Calculated properties

- SrTa2O6 (R32), (01-12) surface: r2SCAN meta-GGA surface energy σ 1.2 J/m2
- Ta₂Co₃Rh₃ (Im-3m), (2 1 1) slab: r2SCAN meta-GGA surface energy σ 2.7 J/m2
- Zn₂₄Be₇PtTe₃₂ (C2), (4 0 -3) slab: r2SCAN meta-GGA surface energy σ 0.3 J/m2
- Ta7Nb12N20 (P63/mmc), (0001) surface: r2SCAN meta-GGA surface energy σ 2.8 J/m2
- Ti₃Fe₅Ge₂ (R-3m), (0001) slab, treated as non-magnetic: r2SCAN meta-GGA (remark: may be polar) surface energy σ 3.2 J/m2
- Tl₂Mg₇Zn₁₅Te₂₄ (P1), (1 -1 0) slab: r2SCAN meta-GGA surface energy σ 0.3 J/m2
- MoSb2Te (P-1), (103) surface: r2SCAN meta-GGA surface energy σ 0.5 J/m2
- Ni₁₃Pd₃B (R-3m), (11-20) slab: r2SCAN meta-GGA surface energy σ 2.2 J/m2